Computed values

We ran r2SCAN+rVV10 on a gain peak (mostly the wag of CH2 bonded to C and N) in the infrared difference spectrum (after less before, reacting groups only, field normal to the surface, 20 cm-1 line width) of the step O-H* + Hf(NEt2)4 → O-Hf(NEt2)3* + HNEt2 on SiO2(101) (α-cristobalite, 4.9 single silanols/nm²) (lateral cell size 1.6 nm²) (remark: such values missed their lab check in r2SCAN+rVV10; the product may have lower forms) and found that its harmonic wavenumber is 1386 cm-1.